Simulation summary

| compound | space group | case | theory | B0 [GPa] | measured |
|---|---|---|---|---|---|
| rhombohedral ScInO3 | R32, No. 155 | - | DFT-PBE | 163 | - |
| In2NAs | P-4m2 | - | DFT-PBEsol | 83 | - |
| YScInN3 | P3m1 | - | DFT-r2SCAN | 186 | - |
| trigonal WZrC | P3m1, No. 156 | in the unit cell of TiWC | PET-OMat-S (machine-learned potential) | 366 | - |
| orthorhombic SnCa3Se4 | Pmmm, No. 47 | - | DFT-PBEsol | 52 | - |
| monoclinic SnGeBi4S8 | C2/m, No. 12 | - | DFT (LDA) | 49 | - |
| rock-salt AgCl | Fm-3m | - | DFT-PBEsol | 56 | bulk modulus 43.4 GPa (295 K, from elastic constants) |
| monoclinic SnCuO3 | C2/m, No. 12 | - | MACE-MPA-0 (machine-learned potential) | 86 | - |